Calculated properties

Calculations on RhPdCuAl in F$\bar{4}$3m, cubic (at p = 3 GPa) with PBEsol yield a density of states within about 0.2 eV of the Fermi level of 0.277 states/eV per atom and a mean Fermi velocity of 6.262 10⁵ m/s.

Calculations on B$_{4}$PAsSb$_{2}$ in R3m, rhombohedral (+0.5% [11$\bar{2}$0] uniaxial strain) with r²SCAN (remark: without LO-TO splitting) yield a top optical phonon of 758 cm-1.